With r2SCAN+rVV10, we obtain for a surface O atom (bonded to H and 2 Al; 2.4 Å below the surface's top heavy atom; one of 3 alike) of a-Al2O3 (7.2 OH/nm²) (remark: one small patch, and a learned potential made the glass; the surface is metastable, as it has a lower form) a d(O–H) of 0.97 angstrom, a minimum bond distance r_min(O–Al) of 1.89 angstrom and a d_max(O–Al) of 1.95 angstrom.
Calculations on the boron–hydrogen complex (B_Al–H_i) in wurtzite aluminum nitride (No. 186) (charge +1, Cs symmetry, local vibrational mode: the 3rd highest of 3) with PBEsol at r2SCAN's lattice yield a ν_harm of 977 1/cm.
With rev-vdW-DF2, we obtain for dissociation of adsorbed H2 into 2 adsorbed H atoms on Rh(211) at a H precoverage of 15.0 nm⁻² (1.07 nm² cell) (remark: getting through the layer probably has a higher barrier) a H–H distance at the transition state (breaking bond) of 1.13 angstrom, a magnitude of the imaginary vibrational wavenumber at the saddle point, slab kept rigid of 510 1/cm, a Q_ads^TS (Bader, net) of -0.01 e and a ZPE correction to the forward barrier of 0.00 eV.
With PBE0-D3(BJ)//ωB97X-D3(BJ), we obtain for the gas-phase ion-pair formation e⁻ + Hf(NH2)2(NMe2)2 → Hf(NH2)(NMe2)2⁺ + NH2⁻ + e⁻ (remark: not checked against measurements) a thermochemical threshold at 0 K of 9.31 eV.
Calculations on tungsten disilicide (WSi2) (No. 139) (C11b structure, under a constant hydrostatic pressure of 4 GPa, in tension along [100], other stresses relaxed, stress and strain counted from the hydrostatic state) with r2SCAN yield a true stress at 1% elongation of 4.29 GPa, a true stress at 2.5% elongation of 10.2 GPa, a true stress at 5% elongation of 19.1 GPa, a true stress at 7.5% elongation of 26.7 GPa, a true stress at 10% elongation of 33.2 GPa and a true stress at 12.5% elongation of 38.8 GPa.
With DD-PBE0 on HSE06 geometries, we obtain for the nitrogen–vacancy pair (N_Si–V_Si) in diamond cubic silicon (No. 227) (charge 0, spin 1/2, about Cs symmetry, nucleus: Si with 4 Si at 2.36 Å, 5.92 Å from the atom with the most spin, mean of 2 alike) a spin density integrated over the atom's Voronoi cell of 0.017 electrons.
With HSE06, we obtain for tin substituting for germanium in a free-standing black-phosphorus-like puckered GeSe monolayer (remark: the defect holds the carrier little better than the perfect sheet does; an unsure charge correction; such values missed their lab check) a (0/2-) CTL above the VBM of 2.22 eV, a (0/2-) CTL below the CBM of -0.32 eV and an ε(0/-2) vs. vacuum of -2.89 eV.
With harmonic transition-state theory on optB88-vdW//rev-vdW-DF2, we obtain for the splitting of adsorbed NH2 into adsorbed NH and one hydrogen adatom on the nitrogen-terminated (10-11) plane of epsilon-phase TaN (remark: the same calculation in rev-vdW-DF2 missed its lab check on barriers) a log10(kf/s⁻¹) at 200 °C of 3.6, a log10(kf/s⁻¹) at 300 °C of 5.3, a log10(kf/s⁻¹) at 400 °C of 6.5 and a log₁₀(k_−1/s⁻¹), reverse step, per site with θ = 1 for each reacting adsorbate, T = 300 °C of -1.6.
Calculations on the reaction MoO2Cl* + H2 → (MoO2Cl·H2)* (with its H-H bond parted) on amorphous MoO3 with 4.1 OH per nm² (a model of molybdenum's native oxide), carrying the product of O-H* + MoO2Cl2 → O-MoO2Cl* + HCl (1.46 nm² cell) with rev-vdW-DF2//r2SCAN+rVV10 (remark: not checked against measurements; a structure isn't fully relaxed; one patch of a glass that a learned potential made; the path was followed in a higher electronic state; the precursor's own reaction is doubtful) yield an activation energy from the adsorbed state of 1.64 eV and an apparent barrier (transition state vs. separated reactants) of 1.59 eV.
Calculations on tellurium substituting for oxygen (Te_O) in alpha-quartz silica (net spin 1 μB at charge +3 and 2 μB at charge +2) with HISS (remark: it has rearranged away from the named sites; an unsure charge correction; such values missed their lab check) yield a photon energy of vertical emission on electron capture at charge +3, if radiative of 5.23 eV and a vertical photoionisation energy for hole release from charge state +3 of 3.75 eV.
With HSE06 on r2SCAN geometries, we obtain for a Ga atom (bonded to 4 O; 3.38 Å from the defect) at interstitial H (charge -1; as a hydroxyl; nearest metals Ga at 2.4 Å, In at 2.7 Å, In at 2.8 Å, Zn at 3.0 Å and In at 3.0 Å) in amorphous In-Ga-Zn-O (In:Ga:Zn = 1:1:2) (remark: such values missed their lab check; a learned potential made the glass; it may ionize in a larger cell; metals trap two of the electrons, and in HSE06 such forms are almost never as stable as charge +1; includes a lasting rearrangement of the glass) a ⁷¹Ga QCC (C_Q) of 12.1 MHz.
Calculations on V_O near the SiO2/Si(001) interface (0.2 Å into the Si from interface 2, at a site bonded to 2 Si) with HISS (remark: one site in one model; shallow levels aren't counted) yield a single stable charge state over the full range of EF in the Si gap of 0.00 e.
With DD-PBE0 on r2SCAN geometries, we obtain for copper interstitial in amorphous La2Hf2O7 (charge +1, mean over cells) (remark: not checked against measurements; a learned potential made the glass) a barrier to diffuse 10 Å from its lowest-energy site of 1.68 eV.
With PBEsol ΔSCF on r2SCAN+rVV10 geometries, we obtain for a C atom (in C5HF6O2; bonded to O and 2 C; one of 2 alike) of reacted hexafluoroacetylacetone (enol) (split into C5HF6O2 (on Mo) and H (on O)) on Mo(110)-(2×1)-O (θ = 1/2, 3-fold hollow sites) (coverage 0.89 per nm²) (remark: not checked against measurements; other products may be lower) a core-level C 1s binding-energy shift (relative to C bonded to O and 2 C in gaseous Hhfac, 1.31, 1.36 and 1.52 Å from its heavy neighbours, after adding the adsorbate-free surface's work function) of -4.22 eV.
Calculations on an O atom (bonded to 1 In, 1 Ga and 1 Zn; to 1 In, 1 Ga and 2 Zn without the defect; 3.50 Å from the defect) at interstitial H (charge -1; as a hydroxyl; nearest metals Zn at 2.5 Å, Ga at 2.9 Å, In at 2.9 Å, Ga at 2.9 Å and In at 3.0 Å) in amorphous In-Ga-Zn oxide (In:Ga:Zn = 3:1:2) with r2SCAN (remark: not checked against measurements; a learned potential made the glass; it may ionize in a larger cell; metals trap two of the electrons, and in HSE06 such forms are almost never as stable as charge +1; without the cell's charged background, about 0.2 eV higher per unit of positive charge; with the core hole its sign may differ) yield an O 1s binding energy shift in the initial-state approximation, relative to the O mean in the pristine film of 0.12 eV and a ΔEB(O 1s, initial state) with respect to the same site in the defect-free cell of 0.34 eV.
With ωB97M-V//PBE0-D3(BJ), we obtain for the gas-phase reaction TiCpF3 → TiCpF2 + F a BDE_298 of 501.3 kJ/mol, a Gibbs energy change on reaction at 298 K and 1 bar of 451 kJ/mol, a Gibbs energy change on reaction at 500 K and 1 bar of 418 kJ/mol and a Gibbs energy change on reaction at 700 K and 1 bar of 384 kJ/mol.
With LAK on r2SCAN geometries, we obtain for an O atom (bonded to 3 Ga at 1.86 to 1.95 Å) in a-In-Ga-O (cation ratio In:Ga = 1:1) (defect-free, quenched sample 2) (remark: such values missed their lab check; a learned potential made the glass) a ¹⁷O quadrupole coupling C_Q (eQV_zz/h) of 5.81 MHz.
Calculations on interstitial oxygen (O_i) diffusion in intermetallic Ni2Al3 (No. 164) (in the slowest direction, along [001]) with r2SCAN + harmonic transition-state theory (remark: not checked against measurements; a lower path may have been missed; reaching this path from the most stable site may cost more) yield a base-10 logarithm of the diffusivity D (m²/s) at 100 °C of -51.7, a base-10 logarithm of the diffusivity D (m²/s) at 400 °C of -31.5, a base-10 logarithm of the diffusivity D (m²/s) at 800 °C of -22.1, an activation energy for diffusion from the Arrhenius slope at 400 °C of 3.36 eV and a common logarithm of the diffusion frequency factor D₀ in m²/s at 400 °C of -6.3.
Calculations on a single Ti-for-Ni substitution 0.1 Å under the mixed Ni–Si termination of NiSi(010) (axes b < a < c, Ti relaxes off the site) with rev-vdW-DF2 (remark: this method missed its lab check on pure metals) yield a Ti-for-Ni substitutional energy E_subst (reference states: pure solid Ti, pure ferromagnetic solid Ni) of 0.16 eV and a seg. energy (ref. like site at depth 5.0 Å, negative favors this site) of -1.18 eV.
With ωB97M-V/SMD//B3LYP-D4 with 12 explicit outer waters, we obtain for the formation of [Ce(C2H3O2)(H2O)7]²⁺ from [Ce(H2O)8]³⁺ and C2H3O2⁻ in aqueous solution with release of H2O (ligand, in any protonation state: acetate) (remark: this method missed its lab check; the method's mean absolute error on like measurements is 1.8 log units) a log10 of the association constant at 25 °C of 2.9 and a standard Gibbs free energy of reaction at 25 °C of -16.6 kJ/mol.
Calculations on gaseous Hf(OEt)4 (name: tetraethoxohafnium) with ωB97M-V//ωB97X-D3(BJ) yield an O 2p weight in the hole orbital created by vertical ionization of 76 %, a H 1s weight in the hole orbital created by vertical ionization of 15 %, a C 2p weight in the hole orbital created by vertical ionization of 8 % and an rms radius of the hole orbital for vertical ionization of 2.5 angstrom.
Calculations on an interstitial oxygen atom (O_i) in calcium monosilicide (CaSi) (No. 63) with r2SCAN + defect scattering theory (remark: not checked against measurements) yield a direction-averaged residual resistivity per atomic percent in the dilute limit of 30.5 μΩ cm per at.%, a dρ_0,a/dc (c → 0) of 36.7 μΩ cm per at.%, a specific residual resistivity along the b axis (dilute limit) of 40.2 μΩ cm per at.% and a specific residual resistivity along the c axis (dilute limit) of 14.6 μΩ cm per at.%.
With scalar-relativistic ωB97M-V, we obtain for a single gas-phase pair of neutral V and Kr atoms (lowest electronic state found, spin-unrestricted) (remark: unlike r2SCAN's) a net number of unpaired electrons at 2.4 Å of 3, a net number of unpaired electrons at 2.6 Å of 3, a net number of unpaired electrons at 2.8 Å of 3 and a net number of unpaired electrons at 3 Å of 3.
Calculations on a Ga atom (bonded to 5 O at 1.89 to 2.04 Å) in InGaZnO4 in the amorphous state (defect-free, quenched sample 2) with r2SCAN with semicore states (remark: such values missed their lab check; a learned potential made the glass) yield a ⁷¹Ga QCC (C_Q) of -10.6 MHz.
Calculations on a free-standing ZrO2 slab (parent phase: polar orthorhombic Pca21, orientation: (101), cation layers: 6) (polar axis c, with 1 × (OH⁻ added on the positive face and H⁺ added on the negative face) per 37 Å² cell) with r2SCAN+rVV10 (remark: not checked against measurements) yield a ⟨q_Bader⟩ of cations in cation layer 1 (numbered from the surface that P points to) of 2.62 e, a ⟨q_Bader⟩ of cations in cation layer 2 (numbered from the surface that P points to) of 2.66 e, a ⟨q_Bader⟩ of cations in cation layer 3 (numbered from the surface that P points to) of 2.68 e, a ⟨q_Bader⟩ of cations in cation layer 4 (numbered from the surface that P points to) of 2.68 e, a ⟨q_Bader⟩ of cations in cation layer 5 (numbered from the surface that P points to) of 2.68 e and a ⟨q_Bader⟩ of cations in cation layer 6 (numbered from the surface that P points to) of 2.61 e.
With r2SCAN+rVV10, we obtain for one He atom in amorphous ZrSiO4 (at one cell's bottleneck, in a ring of 2 Zr, 3 Si and 5 O atoms, centred 1.96 Å from the nearest atom of the undisturbed glass, closest contact He to O 2.18 Å) (remark: a learned potential made the glass) a jump length across the barrier of 4.5 angstrom, a greatest start-to-end displacement of an atom of the glass matrix in the activated hop of 0.1 angstrom, an activation energy for that single hop out of the shallower well (coarser computational settings) of 0.68 eV and an energy barrier for that single jump from its lower-energy side at coarser settings of 0.70 eV.
With RPBE ΔSCF on r2SCAN+rVV10 geometries, we obtain for a Cl atom (bonded to Ti of the surface) of reacted SiMe3Cl (split into C3H9Si (on Si and Ti) and Cl (on Ti)) on clean (001)-oriented C54 TiSi2 surface (coverage 0.64 per nm²) (remark: not checked against measurements; the thin slab distorts; the surface is metastable, as it has a lower form; other products may be lower) a core-level Cl 2p3/2 binding-energy shift (relative to Cl bonded to Si in gaseous SiMe3Cl, after adding the adsorbate-free surface's work function) of -3.43 eV.
With scalar-relativistic Hartree-Fock, we obtain for a single gas-phase pair of neutral Be and Re atoms (lowest electronic state found, spin-unrestricted) (remark: unlike r2SCAN's) a net number of unpaired electrons at 0.9 Å of 3 and a net number of unpaired electrons at 1 Å of 3.
Calculations on the dipolar dissociation (DD) channel e⁻ + CFBrI2 → F⁻ + [CBrI2]⁺ + e⁻ (gas phase) with CCSD(T)//ωB97X-D3(BJ) (remark: not checked against measurements) yield a thermochemical threshold at 0 K of 8.47 eV.
Calculations on an O atom (bonded to 4 In at 2.12 to 2.40 Å) in amorphous In-Ga-Zn oxide (In:Ga:Zn = 4:1:1) (defect-free, quenched sample 4) with r2SCAN with semicore states (remark: such values missed their lab check; a learned potential made the glass) yield a ¹⁷O quadrupole coupling C_Q (eQV_zz/h) of 2.50 MHz.
With r2SCAN+rVV10, we obtain for AlCl3 on amorphous HfO2 with 6.7 OH/nm² (coverage 0.84 per nm², intact) (remark: not checked against measurements; one small patch, and a learned potential made the glass; a bond of the surface opens) an adsorption energy with respect to 1/2 Al2Cl6(g) of -2.23 eV.
With LDA, we obtain for B-doped wurtzite AlN with B on 8.33% of cation sites ((0001) film at +1% biaxial strain, one quasi-random Al44B4N48 cell, uniform polarization reversal through the layered hexagonal structure) (remark: not checked against measurements) a ferroelectric switching barrier of 324.6 meV per formula unit and an energy difference between the reversed and initial states at fixed dopant positions of 0.0 meV per formula unit.